Calculated properties

HoPaSe4 in C2/m by r2SCAN+rVV10 → conduction-band mass along the layers 4.4 m₀, DOS effective mass md* of the conduction band 11 m₀, conduction band effective density of states Nc at room temperature 9.1e+20 cm⁻³, energy distance from the lowest conduction band to the next 0.01 eV, hole eff. mass 0.66 m₀, in-plane hole mass 0.59 m₀
RbPdHBr6 in P-1 by r2SCAN+rVV10 shifted to the HSE06 gap → calculated absorption onset relative to the band gap 0.13 eV, threshold energy for direct absorption of 10 per micrometer 1.54 eV, direct absorption coefficient at 589 nm 41 per μm, ideal solar cell efficiency for a 0.5 μm thick absorber with direct absorption only 28.6 %
Sc2Pt2Ga3Si in Cm by r²SCAN → real part of the dielectric function at 633 nm 4.2, optical dielectric constant (imaginary part, 633 nm) 23
In5Sb in Cmmm by r²SCAN → bare intraband plasma frequency ħω_p 7.29 eV, minimum Drude plasma frequency over polarization directions 5.94 eV, lowest plasmon excitation energy 11.78 eV, localized surface plasmon resonance quality factor −ε1/ε2 at 633 nm 1.6, solar absorptance of an opaque sample 15 %, luminous transmittance of a 10 nm thick film 14 %
Sr2Pd2Ga in Fdd2 by r²SCAN → real part of the dielectric function at 633 nm -6.5, optical dielectric constant (imaginary part, 633 nm) 11
Cs5H3At2 in C2/m by HSE → calculated VBM–CBM gap 3.66 eV
Cs2Pa3OsO12 in R-3m by r²SCAN → saturation magnetic polarisation Js 0.034 T, DOS spin polarization at EF 100 %
Li3PaSn2S6 in C2/m by r²SCAN → formation energy -1.24 eV atom⁻¹
NbFeP in Pnma by r²SCAN → number of electrons in occupied 4d states per Nb atom 4.4, band center ε_4d − EF of occupied Nb states -3.36 eV, number of electrons in occupied 3d states per Fe atom 7.0, band center ε_3d − EF of occupied Fe states -2.03 eV, number of electrons in occupied 3p states per P atom 3.6, band center ε_3p − EF of occupied P states -5.61 eV
TiFe4Pd in F-43m by r²SCAN → bare intraband plasma frequency ħω_p 3.17 eV, lowest plasmon excitation energy 9.22 eV, localized surface plasmon resonance quality factor −ε1/ε2 at 633 nm 0.23, solar absorptance of an opaque sample 37 %, luminous transmittance of a 10 nm thick film 20 %, mean imaginary dielectric constant ε₂ due to interband transitions at wavelengths of 800 to 2500 nm 53
Ni5Rh6Ga in Immm by r²SCAN → magnetic moment at the Ga site -0.04 Bohr magnetons
Cs2SrTa6Cl18 in R-3 by r2SCAN+rVV10 → calculated direct gap Eg^dir 1.53 eV, calculated fundamental gap including spin–orbit effects 1.40 eV
BaCaV2O7 in Pnma by r²SCAN → modulus of rigidity (G) 23.4 GPa, Young's modulus 61.5 GPa, Poisson's ratio 0.31, volumetric mass density 3.91 g cm⁻³, hydrostatic bulk modulus 53.9 GPa, universal elastic anisotropy (AU) 0.21
BaAuSn in P-6m2 by r²SCAN → modulus of rigidity (G) 17.3 GPa, Young's modulus 45.6 GPa, Poisson's ratio 0.32, volumetric mass density 8.01 g cm⁻³, hydrostatic bulk modulus 33.4 GPa, universal elastic anisotropy (AU) 2.4
Mn5FeCo4 in P4/mmm by r²SCAN → magnetic moment at the Fe site -2.67 Bohr magnetons
Y3RhPt2ZnIn2 in Amm2 by r²SCAN → Bader volume averaged over Y sites 15.2 Å³, Bader volume averaged over Rh sites 22.7 Å³, Bader volume averaged over Pt sites 28.9 Å³, Bader volume averaged over Zn sites 16.9 Å³, Bader volume averaged over In sites 22.0 Å³
Sr2CuO2Cl2 in I4/mmm by r²SCAN → compression modulus 61 GPa
Ni3PdGa3Al in R3 by r²SCAN → magnitude of the Pd quadrupole coupling constant 30.1 MHz, highest pure quadrupole resonance frequency of palladium 9.03 MHz, zz component of the Ga electric-field-gradient tensor in its principal axis system -6.10 ×10²¹ V/m², Ga-site field-gradient asymmetry parameter 0.33, magnitude of the Ga quadrupole coupling constant 25.2 MHz, highest pure quadrupole resonance frequency of gallium 12.8 MHz
KNa2RhF6 in P21/c by r²SCAN → formation energy -2.57 eV atom⁻¹
YIrSn in Pnma by r²SCAN → Bader volume averaged over Y sites 15.2 Å³, Bader volume averaged over Ir sites 27.6 Å³, Bader volume averaged over Sn sites 20.9 Å³
HoScS3 in Pnma by r²SCAN → nearest-neighbour bond length d(Sc–S) 2.52 Å, nearest-neighbour bond length d(Ho–S) 2.72 Å
ZnMo2O4 in P1 by r2SCAN+U → DOS effective mass md* of the conduction band 0.48 m₀, conduction band effective density of states Nc at room temperature 8.3e+18 cm⁻³, energy offset of the next same-spin conduction band 0.45 eV, hole eff. mass 8.4 m₀, density-of-states mass md* for holes 4.6 m₀, effective valence band density of states (300 K) 2.4e+20 cm⁻³
V2NiRh9 in P4/mmm by r²SCAN → N(EF) 0.89 per eV per atom
LaAuPb in P63/mmc by r²SCAN → La 5d partial density of states at the Fermi level per eV per La atom 0.29, La 4f partial density of states at the Fermi level per eV per La atom 0.042, Au 5d partial density of states at the Fermi level per eV per Au atom 0.040, Pb 6s partial density of states at the Fermi level per eV per Pb atom 0.015, Pb 6p partial density of states at the Fermi level per eV per Pb atom 0.10